Relaxed structures from a DFT study of the aqueous cleavage of the In-Sb bond of InCl2(H2O)-SbH2 (a cluster model of InSb) by OH⁻; 3 further explicit waters, hydrolysis

They can include metastable forms and fragments. Learned potentials proposed many of the starting structures.

An intermediate (2 Cl, 11 H, 1 In, 5 O and 1 Sb atoms, charge -1, singlet), relaxed in B3LYP-D4 in a continuum of water:
20
pbc="F F F"
O -0.076 -0.631 1.636
In -0.623 -0.906 -0.604
Cl -2.263 -2.657 0.039
Cl -1.266 -0.554 -2.976
Sb -0.946 4.018 -0.565
O 1.121 -2.071 -0.854
O 0.846 0.865 -0.682
O 2.208 -2.009 1.535
O -2.125 0.72 -0.01
H -0.737 -1.022 2.231
H 0.77 -1.14 1.794
H 0.062 4.087 -1.969
H 0.423 4.317 0.449
H 1.88 -2.154 0.593
H 1.369 0.886 -1.501
H 0.376 1.742 -0.647
H 2.19 -2.882 1.955
H 0.886 -2.949 -1.189
H -2.332 0.699 0.94
H -1.762 1.64 -0.175
